Calculated properties

According to rev-vdW-DF2//r2SCAN+rVV10, the reaction Al* + CO(g) → Al(CO)* at a top Al atom (originally bonded to 5 F) on amorphous AlF3 (1.39 nm² cell) (remark: not checked against measurements; a state may be metastable; one site of one small amorphous model) has a reaction energy of ligand uptake of -0.13 eV. According to RPBE//r2SCAN+rVV10, the reaction Pd* + Cl* + H2O(g) → Pd(OH)* + HCl(g) at a top Pd atom (originally bonded to 4 Cl) on α-PdCl2(110) surface (surface unit cell of 1.55 nm²) (remark: not checked against measurements) has a reaction energy of ligand uptake of 0.69 eV. At the rev-vdW-DF2//r2SCAN+rVV10 level, the reaction Hf* + F* + SiCl4(g) → HfCl* + SiFCl3(g) at a top Hf atom (originally bonded to 6 F; already out on the surface, 6.3 Å from its lattice site) on fluorinated m-HfO2(-111) with 18.3 F/nm² (reconstructed surface, 1.31 nm² cell) (remark: not checked against measurements; the surface has many rebuilt forms, and lower ones may exist; the surface is metastable, as it has a lower form) shows a reaction energy of ligand uptake of -0.23 eV. According to RPBE//r2SCAN+rVV10, the reaction Sr* + F* + SiBr4(g) → SrBr* + SiFBr3(g) at a top Sr atom (originally bonded to 7 F) on SrF2 surface with (111) orientation (surface unit cell of 1.29 nm²) (remark: not checked against measurements) has a reaction energy of ligand uptake of -0.52 eV. At the ωB97M-V//r2SCAN+rVV10 level, the reaction Hf(CNCH3)* + CNCH3(g) → Hf(CNCH3)2* at a top Hf atom (originally bonded to 4 O and 3 Cl) on chlorinated (-111) facet of m-HfO2 carrying 9.2 Cl per square nanometre (surface unit cell of 1.31 nm²) (remark: not checked against measurements; a state may be metastable; includes the strain of a crowded layer; may include a rearrangement of the surface) shows a reaction energy of ligand uptake of -0.75 eV. At the r2SCAN+rVV10 level, the reaction Zr* + F* + iPrOH(g) → Zr(OiPr)* + HF(g) at a top Zr atom (originally bonded to 6 F) on β-phase ZrF4(100) (surface unit cell of 1.54 nm²) (remark: not checked against measurements) shows a reaction energy of ligand uptake of -0.18 eV. According to RPBE//r2SCAN+rVV10, the reaction Ga* + F* + Zn(C2H5)2(g) → Ga(C2H5)* + ZnF(C2H5)(g) at a top Ga atom (originally bonded to 6 F) on sixfold-coordinated site on GaF3(01-12) (surface unit cell of 2.01 nm²) (remark: not checked against measurements; a state may be metastable) has a reaction energy of ligand uptake of -0.30 eV. At the RPBE//r2SCAN+rVV10 level, the reaction Cu(acnac)* + Cl* + Hacnac(g) → Cu(acnac)2* + HCl(g) (acnac = 4-iminopent-2-en-2-olate) at a top Cu atom (originally bonded to 4 Cl) on CuCl2 surface with (001) orientation (surface unit cell of 1.67 nm²) (remark: not checked against measurements; a lower magnetic state may exist; a state is an ion pair, not a neutral adsorbed molecule; a state may be metastable; an electron also moves, which the equation doesn't show; its electronic state is in doubt) shows a reaction energy of ligand uptake of 0.08 eV.